| compound | space group | system | functional | result |
|---|---|---|---|---|
| Hf2Ti3N5 | R-3m, rhombohedral | -1% (0001) biaxial strain | DFT-PBE | strain component in the direction normal to (0001) 0.780 % |
| ScGa2AlO6 | R3 | - | DFT-PBE | average electron effective mass 0.38 m_e |
| HfGeSi2O8 | C2, monoclinic | - | DFT-r2SCAN | theoretical lowest direct bandgap 5.253 eV |
| NaMnS2O8 | P321, trigonal | - | PBE+U | maximum atom-resolved spin moment 4.380 μB |